Al2 N1 P1 (P4̄m2), ordered, space group Pm, 67% unlike pairs
functional: AM05
remark: doubtful: it includes the strain energy of another functional's geometry
E − E(R3m ordering): -56.53 meV/atom

ordered Ga₀.₅Al₀.₅As (Ima2)
functional: AM05
remark: doubtful: it includes the strain energy of another functional's geometry
E − E(R3m ordering): 0.470 meV/atom

ordered ZnS₀.₅Se₀.₅ (Ima2)
functional: Stillinger-Weber (force field)
E − E(R3m ordering): -0.717 meV/atom

LiGaSe2 (P-4m2), Pm order with 67% unlike pairs
functional: PBEsol
E − E(R3m ordering): -86.71 meV/atom

ordered In₀.₅Al₀.₅P (P4̄m2)
functional: PBEsol
E − E(R3m ordering): -13.47 meV/atom

Ca1 Mg1 O1 S1 (Pm), ordered, space group Pm, 67% unlike pairs
functional: PBEsol
remark: doubtful: the cells may differ in a second way, such as a distortion that only some of them made, so their differences needn't come from the stated change
E − E(R3m ordering): -4.076 meV/atom